{"formula": "BaGaGeH", "sg": "P3m1", "xc": "DFT-PBE", "lowest optical phonon frequency at Γ (imaginary shown as negative) [cm^-1]": 96.42}
{"formula": "LiAgBrI", "sg": "No. 160", "xc": "MACE-MPA-0 (machine-learned potential)", "lowest optical phonon frequency at Γ (imaginary shown as negative) [cm^-1]": 17.30}
{"formula": "CaVCl5", "sg": "No. 15", "xc": "PET-OMat-S (machine-learned potential)", "lowest optical phonon frequency at Γ (imaginary shown as negative) [cm^-1]": -54.35}
{"formula": "Sn2STe", "sg": "P4/mmm", "case": "at 1 GPa", "xc": "DFT-r2SCAN", "lowest optical phonon frequency at Γ (imaginary shown as negative) [cm^-1]": -127.3}
{"formula": "O3-type NaCrS2", "xc": "DFT-PBEsol", "lowest optical phonon frequency at Γ (imaginary shown as negative) [cm^-1]": 141.7}
{"formula": "YLuAl2O6", "sg": "No. 121", "case": "at 5 GPa", "xc": "DFT-r2SCAN", "lowest optical phonon frequency at Γ (imaginary shown as negative) [cm^-1]": -186.4}
{"formula": "ordered Ga0.5Al0.5N", "sg": "No. 156", "case": "uniaxial strain ε = +0.5% along [1-100]", "xc": "DFT-PBEsol", "lowest optical phonon frequency at Γ (imaginary shown as negative) [cm^-1]": 181.1}
{"formula": "KZnP", "sg": "P63/mmc", "case": "-1% biaxial strain in the (0001) plane", "xc": "PET-OMat-S+D3(BJ) (machine-learned potential)", "lowest optical phonon frequency at Γ (imaginary shown as negative) [cm^-1]": 60.40}